Crystal  Symmetry  System  Method  Energy of cleavage [J/m2]
HfSnS2Se2  #8  atomically thin sheet, 1 layer thick  PBE+D3(BJ)  0.35
ordered W0.5Mo0.5SeTe  #31  atomically thin sheet, 2L  r²SCAN+D3(BJ)  0.47
ordered In0.5Ga0.5S0.5Se0.5  #156  atomically thin sheet, 2L  PET-OMAD-S+D3(BJ) (machine-learned potential)  0.44
bismuth telluride Bi2Te3  #166  atomically thin sheet, 1 layer thick  DFT-LDA  0.39
Sn2S3Se  Cm  sheet, 2 layers  PBE+D3(BJ)  0.34
Bi3SbSeTe5  Cm  sheet, 2 layers  PBE+D3(BJ)  0.43
TaSnS2Se2  #6  atomically thin sheet, 1 layer thick  PBE+D3(BJ)  0.41
PbSnS2  Amm2  sheet, 3 layers  rVV10  0.61
InSbTe3  #160  atomically thin sheet, 3L  PBE+D3(BJ)  0.49
ordered W0.5Mo0.5Se2  #51  atomically thin sheet, 4L  PET-OMat-S+D3(BJ) (machine-learned potential)  0.57
MoSeS  C2/m  sheet, 1 layer  PET-OMat-S+D3(BJ) (machine-learned potential)  0.51
ordered In0.5Ga0.5Se  #186  atomically thin sheet, 3L  DFT-LDA  0.22
ordered InTe0.5Se0.5  #8  atomically thin sheet, 2L  r²SCAN+D3(BJ)  0.24
ordered Hf0.5Zr0.5S2  #12  atomically thin sheet, 2L  PBE+D3(BJ)  0.42
ordered FeSe0.5Te0.5  #129  atomically thin sheet, 2L  PBE+D3(BJ)  0.57
alpha-PtO2  #164  atomically thin sheet, 4L  PET-MAD-S 1.6+D3(BJ) (machine-learned potential)  0.45
ordered Zr0.5Ti0.5PCl  #6  atomically thin sheet, 2L  MACE-MPA-0+D3(BJ) (machine-learned potential)  0.33
1T-HfS2  #164  atomically thin sheet, 2L  rVV10  0.40
tin platinum sulfide SnPtS4  #10  atomically thin sheet, 2L  PET-OMat-S+D3(BJ) (machine-learned potential)  0.45
WMoTe4  Cm  sheet, 2 layers  MACE-MPA-0+D3(BJ) (machine-learned potential)  0.55
Cu-Bi compound Cu3Bi2  #164  atomically thin sheet, 3L  PBE+D3(BJ)  0.89
MoSeTe  P-3m1  sheet, 3 layers  PET-MAD-S 1.6+D3(BJ) (machine-learned potential)  0.46
ordered Bi2S1.5Te1.5  #12  atomically thin sheet, 1 layer thick  MACE-MPA-0+D3(BJ) (machine-learned potential)  0.35
Cu2WS2Se2  #3  atomically thin sheet, 1 layer thick  PBE+D3(BJ)  0.38
ordered InSe0.5S0.5  #186  atomically thin sheet, 3L  PBE+D3(BJ)  0.30
orthorhombic GeS  #62  atomically thin sheet, 3L  rev-vdW-DF2  0.49
SbNbN2Cl2  #160  atomically thin sheet, 1 layer thick  PBE+D3(BJ)  0.29
ZrSSe  #156  atomically thin sheet, 1 layer thick  PET-OMAD-S+D3(BJ) (machine-learned potential)  0.71
monoclinic InSe  -  atomically thin sheet, 2L  MACE-MPA-0+D3(BJ) (machine-learned potential)  0.49
tungsten molybdenum rhenium sulfide W2MoReS8  #6  atomically thin sheet, 1 layer thick  PBE+D3(BJ)  0.59
1T-HfSe2  P-3m1  sheet, 2 layers  PBE+D3(BJ)  0.46
Sb2Te3  R-3m  sheet, 1 layer  PBE+D3(BJ)  0.47